## α-cristobalite SiO2(101) slab with 4.9 single Si–OH groups per square nanometer of surface, reaction O-SiHMe2* + H2O → O-SiMe2(OH)* + H2 (co-reactant's ligand exchange; following O-H* + SiH2Me2 → O-SiHMe2* + H2; the grafted Si is bonded to one O of the surface), cell area 1.63 nm²
HSE06-D3(BJ)//r2SCAN+rVV10 with a CCSD(T) cluster correction results
remark: not checked against measurements
energy change on reactant adsorption (adsorbed minus separated): -0.62 eV
reaction energy with reactants and products at infinite separation: -1.35 eV
ΔE (separated reactants → adsorbed products, before desorption): -1.43 eV
energy required to desorb the gaseous product: 0.08 eV